Simulation summary

According to DFT-LDA, the (100) face of GaMn2Si (space group Pmn21) (5.8 Å film) has an electronic DOS in a window of about ±0.2 eV centered on the Fermi energy of 0.637 states/eV per atom, a spin polarization around the Fermi energy of -54.63 % and a largest atomic spin magnetic moment of 3.415 μ_B.

At the DFT (PBE) level, the (001) face of alpha-Sn (16.3 Å film, hydrogen-capped) shows an electronic DOS in a window of about ±0.2 eV centered on the Fermi energy of 0.021 states/eV per atom.